iridium(IV) oxide (IrO₂) (#136), C trapped at a vacancy of Ir, C in 3-fold O coordination | DFT (r2SCAN) | C vibrational energy ħω (lowest of three modes, frozen host lattice): 81 meV | C vibrational energy ħω (middle of three modes, frozen host lattice): 142 meV | highest C vibrational frequency ħω in the rigid-lattice approximation: 144 meV